Calculated properties

rev-vdW-DF2 run on CH3CH(CH3)OH/Ru(0001) precovered with dmpd at a density of 1.3 nm⁻², 1.59 nm² cell, dmpd: 2,4-dimethylpentadienyl finished: nearest surface Ru distance from adsorbate O = 2.34 Å, maximum C-C bond length within the adsorbate = 1.52 Å, d(C–O) in the adsorbate = 1.46 Å